| Compound | Symmetry | Case | Method | Remark | Result | observed |
|---|---|---|---|---|---|---|
| Pb2F2ClBr | P4mm | +3% uniaxial strain along [100] | optB86b-vdW | - | hole mass (harmonic mean over directions) 1.218 m_e | - |
| Al2O3 | R-3 | - | DFT-PBEsol | - | theoretical smallest direct gap 5.806 eV | Al2O3 (hR10, R-3c): band gap 8.7 eV (ceramic, >99% purity) |
| HfSiO₄ (hafnium silicate) | Cmmm, No. 65 | -0.75% uniaxial deformation along [001] | PET-OMat-S (machine-learned potential) | - | lowest optical phonon at the zone centre (negative if imaginary) 147.9 cm⁻¹ | - |
| Ni2Al | P-3m1 | +1.5% uniaxial strain along [11-20] | DFT (LDA) | - | theoretical band gap 0.00 eV | - |
| ZrTi₂MoSi₈ | C222, No. 21 | -3.6% uniaxial deformation along [001] | SevenNet-0 (machine-learned potential) | - | volume 14.5 Å³ per atom | - |
| BaAl4 | I4/mmm | at 8 GPa | DFT-r2SCAN | - | change in volume -11.14 % | - |
| Ba₆SiGeO₁₀ | I4̄2m, No. 121 | (110) biaxial strain, ε = +1% | DFT-PBEsol | - | volume 17.0 Å³ per atom | - |
| V₃W₄N₇ | P3m1, No. 156 | +1.6% uniaxial deformation along [0001] | DFT-r2SCAN | - | density of states within about 0.4 eV of the Fermi level 0.426 states/eV per atom; energy relative to the unstrained cell 5.462 meV/atom; uniaxial stress, positive in tension 11.53 GPa | - |
| cubic barium stannate | Pm3̄m, No. 221 | +1% uniaxial deformation along [111] | PBE0@PBE | - | theoretical smallest direct gap 3.631 eV | unstrained BaSnO3 (Pm-3m): smallest direct gap 3.5 eV (single crystal, onset of direct absorption, approximate, ellipsometry) |
| emplectite (CuBiS₂) | - | - | optB88-vdW | - | theoretical smallest direct gap 0.721 eV | band gap 1.65 eV |
| Cr₃MnTe₄ | P2/m, No. 10 | - | DFT-PBEsol | - | volume 21.3 Å³ per atom | - |
| CrTi₃MoN₅ | I4mm, No. 107 | - | DFT-HSE06 | not the ground state | largest spin moment on one atom 2.326 μB | - |
| Mg3ZnTe4 | P-43m | - | DFT-PBEsol | - | theoretical smallest direct gap 1.858 eV | - |
| MnZrO₃ | R3̄, No. 148 | lattice parameters set to MnTiO₃ values | DFT-PBE | - | largest spin moment on one atom 4.278 μB | - |
| MgGe₂O₅ | Cmcm, No. 63 | - | SevenNet-0 (machine-learned potential) | - | volume 11.0 Å³ per atom | - |
| TaSb2VO10 | Amm2 | - | DFT-PBEsol | - | density 4.739 g/cm³; mean distance to the nearest neighbour 1.840 Å; lattice constant a 6.936 Å; lattice constant b 6.894 Å; lattice constant c 9.314 Å; mean distance from the Sb site to its 5 nearest neighbours 1.935 Å | - |